Calculated properties

[r2SCAN meta-GGA] NaMoO₂(AsO₄) (Pca2₁, no. 29): nearest neighbours (As–O) = 1.66 Å, nearest neighbours (Mo–O) = 1.71 Å, nearest neighbours (Na–O) = 2.31 Å
[HSE06 hybrid DFT] CuCr₄O₁₂ (C2, no. 5): sizes of the largest moments within atomic spheres (Cu) = 0.76 μB, sizes of the largest moments within atomic spheres (Cr) = 0.73 μB, sizes of the largest moments within atomic spheres (O) = 0.11 μB
[r2SCAN meta-GGA] Yb₂PdGe₆ (Amm2, no. 38): nearest neighbours (Pd–Ge) = 2.45 Å, nearest neighbours (Ge–Ge) = 2.47 Å, nearest neighbours (Yb–Ge) = 3.01 Å
[HSE06 hybrid DFT] Sr₂PdPt₄Si₃ (P4̄m2, no. 115): calculated band gap = 0.00 eV
[r2SCAN + spin-orbit coupling] CsBe2GaF8 (R-3m): r2SCAN gap with the coupling = 6.92 eV
[r2SCAN+U] Na₂Cu₃(SeO₃)₄·4H₂O (P2₁/c, no. 14): largest spin moment within a sphere = 0.75 μB, best other order less best altermagnet = -2.7 meV per magnetic atom
[r2SCAN + spin-orbit coupling] Bi6TiV2O16 (C2): r2SCAN gap with the coupling = 2.56 eV
[r2SCAN meta-GGA] Ba₉La₃Mg₅Nb₇O₃₆ (Pmm2, no. 25): mean electron effective mass = 1.40 m_e